Simulation summary

HCl on the fully Si–H terminated Si(111) surface, adsorbed as the whole molecule, 0.87 per square nanometre by r2SCAN+rVV10 -> smallest interatomic distance between non-bonded adsorbate H and surface H atoms 1.85 Å, maximum change in Cl–H bond length upon adsorption 0.009 Å
(benzene)(1,3-cyclohexadiene)ruthenium adsorbed on α-cristobalite SiO2(101) with 2.4 OSiMe3 and 2.4 OH per nm², adsorbed as the whole molecule, 0.61 per square nanometre by r2SCAN+rVV10 (remark: one of several forms of this termination) -> smallest interatomic distance between non-bonded adsorbate H and surface H atoms 2.16 Å, maximum change in Ru–C bond length upon adsorption -0.033 Å, largest-magnitude change in C-C bond length on adsorption (signed) -0.014 Å